DFT results

At the r2SCAN with HSE06 band edges level, Al_{C} in Al3C3Sc [P63/mmc] (4f (1/3, 2/3, z) with z = 0.09) (remark: further charges may be stable) shows an unpaired electron number in the q = +3 state of 0.00, an unpaired electron number in the q = +2 state of 1, an unpaired electron number in the q = +1 state of 0.00, an unpaired electron number in the q = 0 state of 1 and an unpaired electron number in the q = -1 state of 0.00.
At the r2SCAN with HSE06 band edges level, C_{N} in CaFNSr [R3m] (remark: further charges may be stable) shows an unpaired electron number in the q = +1 state of 2, an unpaired electron number in the q = 0 state of 1 and an unpaired electron number in the q = -1 state of 0.00.
At the r2SCAN with HSE06 band edges level, Ca_{Pd} in Ca2O4Pd [Pbam] (remark: further charges may be stable) shows an unpaired electron number in the q = -1 state of 1 and an unpaired electron number in the q = -2 state of 0.00.
According to r2SCAN with HSE06 band edges, Ni_{Sn} in As3NSn2Zn2 [C2] has an unpaired electron number in the q = 0 state of 2.
At the r2SCAN with HSE06 band edges level, Li_{Zn} in As2O8SrZn2 [P21/c] (crystallographic site 4e, x/a = 0.43, y/b = 0.07, z/c = 0.72) (remark: further charges may be stable) shows an unpaired electron number in the q = +1 state of 0.00, an unpaired electron number in the q = 0 state of 1 and an unpaired electron number in the q = -1 state of 0.00.
At the r2SCAN with HSE06 band edges level, interstitial N in InGa3N4 [P-43m] (remark: further charges may be stable) shows an unpaired electron number in the q = +3 state of 0.00, an unpaired electron number in the q = +2 state of 1, an unpaired electron number in the q = +1 state of 2 and an unpaired electron number in the q = 0 state of 1.
According to r2SCAN with HSE06 band edges, Nb on Hf's site in Ca6HfO8 [Fm-3m] has an unpaired electron number in the q = +1 state of 0.00, an unpaired electron number in the q = 0 state of 1, an unpaired electron number in the q = -1 state of 2 and an unpaired electron number in the q = -2 state of 3.
According to r2SCAN with HSE06 band edges, S_{Zn} in ordered Mg0.25Zn0.75S [P-43m] has an unpaired electron number in the q = +2 state of 0.00, an unpaired electron number in the q = +1 state of 1, an unpaired electron number in the q = 0 state of 0.00, an unpaired electron number in the q = -1 state of 1 and an unpaired electron number in the q = -2 state of 0.00.
At the r2SCAN with HSE06 band edges level, Nb on Sc's site in Sc11Nb3O24 [P1] (site 1a at 0.51 0.51 0.5) (remark: further charges may be stable) shows an unpaired electron number in the q = +2 state of 0.00 and an unpaired electron number in the q = +1 state of 1.
At the r2SCAN with HSE06 band edges level, V_{Si} in FeP4Si4 [P1] (1a (0.85, 0.97, 0.7)) (remark: further charges may be stable) shows an unpaired electron number in the q = +1 state of 1, an unpaired electron number in the q = 0 state of 0.00, an unpaired electron number in the q = -2 state of 2 and an unpaired electron number in the q = -3 state of 1.
At the r2SCAN with HSE06 band edges level, W_{Nb} in Nb2O15P4 [P21] (2a (0.22, 0.98, 0.9)) (remark: further charges may be stable; Its formation energy is below zero at every Fermi level, so either the crystal takes up this defect in bulk, or a competing phase that would limit it isn't listed) shows an unpaired electron number in the q = +1 state of 0.00 and an unpaired electron number in the q = 0 state of 1.
According to r2SCAN with HSE06 band edges, Sr_{i} in AsCuSr [P63/mmc] (remark: further charges may be stable) has an unpaired electron number in the q = +2 state of 0.00, an unpaired electron number in the q = +1 state of 1 and an unpaired electron number in the q = 0 state of 0.00.
According to r2SCAN+rVV10 with HSE06 band edges, Mo_{i} in ε-molybdic anhydride (remark: further charges may be stable) has an unpaired electron number in the q = -1 state of 1 and an unpaired electron number in the q = -2 state of 0.00.
According to r2SCAN with HSE06 band edges, interstitial Li in smithsonite (ZnCO3) [R-3c] (remark: further charges may be stable) has an unpaired electron number in the q = +1 state of 0.00 and an unpaired electron number in the q = 0 state of 1.
At the r2SCAN with HSE06 band edges level, O on F's site in ZnPdF6 [R-3] (remark: further charges may be stable) shows an unpaired electron number in the q = +1 state of 2 and an unpaired electron number in the q = 0 state of 1.
According to r2SCAN with HSE06 band edges, V_{N} in Ga2GeMgN4 [I-42m] has an unpaired electron number in the q = +3 state of 0.00, an unpaired electron number in the q = +2 state of 1, an unpaired electron number in the q = +1 state of 0.00, an unpaired electron number in the q = 0 state of 1 and an unpaired electron number in the q = -1 state of 0.00.